Simulation summary

According to GGA-PBEsol, CaAgTeF (space group P4/nmm) (-1% uniaxial strain along [001]) has a calculated E_gap of 1.35 eV.

According to BEEF-vdW, FeCoPd₄Ni₅ (space group Cm) has a calculated E_gap of 0.00 eV.

At the LDA level, C₄H₆N₆O₃ (space group C2/c) shows a calculated E_gap of 2.18 eV.

According to HISS, Ta2Se3 (space group P21/m) (+3% biaxial strain in the (001) plane, other dimensions held) has a calculated E_gap of 0.00 eV.

At the DD-r2SCANH level, CsPdO₆I (space group P312) shows a calculated E_gap of 4.01 eV.

At the PBEsol+SOC level, TaMoO5 (space group P4/nmm) shows a calculated E_gap of 0.00 eV.

At the HSE level, Ni₇Ir (space group P4/mmm) shows a calculated E_gap of 0.00 eV.

According to HSE, CsNaZnS₂ (space group C2/c) ([100] axis strained uniaxially by +1.5%) has a calculated E_gap of 3.54 eV.